crystal; system; method; remark; result
bare Ru(0001); "reaction Hf(NMe2)4 → Hf(NMe2)3* + NMe2* (Hf(NMe2)4 = tetrakis(dimethylamido)hafnium) at a full inhibitor layer of ethanol (bound by EtOH → C2H5O* + ½ H2; 5.7 per nm²), less one molecule per cell,, 1.57 nm² cell"; r²SCAN+rVV10; "not checked against measurements; an unconfirmed saddle; the inhibitors move aside, over an unknown barrier"; "apparent activation energy relative to the separated reactants 0.51 eV; ETS − EIS, with the adsorbed state as initial state (IS) 1.08 eV; change in transition-state energy on inhibition, inhibited minus uninhibited, most favourable site on each surface 3.70 eV"
elementary step IrH(PF3)* → Ir(PF3)* + H* at the Al/Ir-terminated (110) surface of IrAl; -; harmonic transition-state theory on optB88-vdW//rev-vdW-DF2; the same calculation in rev-vdW-DF2 missed its lab check on barriers; "log10 of the forward rate constant in s⁻¹ at 200 °C 9.1; log10 of the forward rate constant in s⁻¹ at 300 °C 9.9; log10 of the forward rate constant in s⁻¹ at 400 °C 10.4; lg(k_rev/s⁻¹) at 300 °C, site-normalised, unit coverages 10.8"
gas-phase reaction Rh2Cl2(PF3)4 → Rh2Cl2(PF3)3 + PF3; -; PBE0-D3(BJ); not checked against measurements; "ΔHr(T = 298 K) 212.0 kJ/mol; ΔrS(298 K, 1 bar) 177 J/(mol K)"
the gas-phase dissociation SiF3(SH) → SiF3 + SH; -; ωB97M-V//ωB97X-D3(BJ); not checked against measurements; bond dissociation energy D_0 4.20 eV